Formula  Space group  Case  Functional  Remark  Result
B5In3Sb8  P3m1  -  revPBE+D3(BJ)  -  density of states within about 0.4 eV of the Fermi level 0.381 states/eV per atom
delta-molybdenum mononitride  P6_3mc  -  PBE+D2  -  density of states within about 0.4 eV of the Fermi level 0.404 states/eV per atom
Ag2PdSn  P3m1  at 8 GPa  PBEsol  -  density of states within about 0.4 eV of the Fermi level 0.348 states/eV per atom
cobalt nickel silicide Co4NiSi10  I4/mmm  ε_biax = -3% in the (110) plane, all other strains zero  PBEsol  -  density of states within about 0.4 eV of the Fermi level 0.256 states/eV per atom; energy relative to the unstrained cell 31.93 meV/atom; mean in-plane stress, positive in tension -14.55 GPa
Ge3Si3Sn2  Cm  -2.4% axial strain in the [100] direction  PBEsol  -  density of states within about 0.4 eV of the Fermi level 0.072 states/eV per atom; energy relative to the unstrained cell 5.287 meV/atom; uniaxial stress, positive in tension -2.925 GPa
MoSe3TeTi  P2_1/m  with the lattice vectors of HfTiSe3Te  rev-vdW-DF2  -  density of states within about 0.4 eV of the Fermi level 0.451 states/eV per atom
Fe-Co-Ni compound Fe8Co7Ni  P4/mmm  under 3 GPa pressure  PBE  doubtful  density of states within about 0.4 eV of the Fermi level 0.813 states/eV per atom; spin polarisation near the Fermi level -60.16 %
tantalum niobium nitride TaNb5N6  P-6m2  -  r²SCAN  -  density of states within about 0.4 eV of the Fermi level 0.181 states/eV per atom
Ta-W-Mo compound TaW2Mo  C2/c  -  PBEsol  -  density of states within about 0.4 eV of the Fermi level 0.435 states/eV per atom; energy relative to the C2/m order with 44% unlike pairs 0.067 meV/atom
Co3Sn2S2  R-3m  no spin  r²SCAN  -  density of states within about 0.4 eV of the Fermi level 0.527 states/eV per atom
Ni-Cu-Sn compound Ni2CuSn  Pm-3m  -  PBEsol  -  density of states within about 0.4 eV of the Fermi level 0.615 states/eV per atom
niobium tin sulfide NbSn3S8  P-6m2  -  PBE  doubtful  density of states within about 0.4 eV of the Fermi level 0.308 states/eV per atom
hafnium vanadium nitride HfVN2  Pmmn  Pmm2 site ordering, fraction of unlike pairs = 50%  PBE  -  density of states within about 0.4 eV of the Fermi level 0.487 states/eV per atom; energy relative to the P-6m2 order -80.53 meV/atom
MnTi2O4  Fd-3m  -  LDA  -  density of states within about 0.4 eV of the Fermi level 0.590 states/eV per atom; spin polarisation near the Fermi level -28.64 %; largest spin moment on one atom 4.042 μB
Ni-Ir compound NiIr  R-3m  -  LDA  doubtful: the average over energy may be far from the value at the Fermi level itself, and can even change the other way  density of states within about 0.4 eV of the Fermi level 1.617 states/eV per atom
Cd6Hg2S3Se5  R3m  -  r2SCAN+SOC  doubtful  density of states within about 0.4 eV of the Fermi level 0.160 states/eV per atom